DFT results

monoclinic AuAlS$_{2}$ (P2/c), neutral missing sulfur atom (V$_{S}$), 32-atom cell, chemical potentials of the pure elements
functional: SevenNet-l3i5 (machine-learned potential)
formation energy: 1.44 eV

rhombohedral FeCoNi$_{3}$ (11$\bar{2}$0) surface (R3m), film thickness 7.4 Å
functional: PBEsol
net magnetic moment: 1.29 μB/atom

monoclinic As$_{3}$SbSe$_{2}$Te$_{4}$ (Cm)
functional: rev-vdW-DF2
remark: doubtful: the gap is so narrow that the bands may be crossed or inverted
computed band gap: 0.10 eV

monoclinic Zr$_{2}$CoS$_{4}$ (010) surface (Cm), film thickness 8.9 Å
functional: HSE12s
computed band gap: 0.00 eV

tetragonal V$_{5}$GaGe$_{2}$ (I4/mcm)
functional: PET-MAD-S 1.6 (machine-learned potential)
shear modulus (Hill average): 97.06 GPa
Young's modulus (Hill average): 243.9 GPa
elastic constant C11: 341.7 GPa
elastic constant C12: 100.5 GPa
elastic constant C13: 84.16 GPa
elastic constant C33: 289.7 GPa

tetragonal La$_{5}$AgZn$_{4}$ (110) surface (P4/mmm), film thickness 10.5 Å
functional: PBEsol
remark: doubtful: the cells may differ in a second way, such as a distortion that only some of them made, so their differences needn't come from the stated change
density of states within about 0.2 eV of the Fermi level: 0.947 states/eV per atom

Ba7BiSb2O2 (I4/mmm), neutral Sb vacancy, 24-atom cell, from the pure elements
functional: MACE-MPA-0 (machine-learned potential)
formation energy: 3.69 eV

cubic AcOH (110) surface (F$\bar{4}$3m), film thickness 10.3 Å
functional: r2SCAN
electron affinity: 0.64 eV

epsilon-TiO, germanium-on-titanium substitution (Ge$_{Ti}$) (6-fold site), substituted fraction x = 1/18
functional: PBEsol
density of states within about 0.4 eV of the Fermi level: 0.189 states/eV per atom

monoclinic ZrTiSn$_{2}$Te$_{8}$ (Cm)
functional: rev-vdW-DF2
formation energy: -0.47 eV/atom

rhombohedral Mg$_{4}$CdTe$_{5}$ (11$\bar{2}$0) surface (R3m), film thickness 6.8 Å
functional: HSE06
ionization energy: 6.09 eV

PtAl8 (I4/mmm), Ni substituting for Pt, 1 in 8
functional: HSE06
remark: doubtful: it includes the strain energy of another functional's geometry
substitution energy: 1.37 eV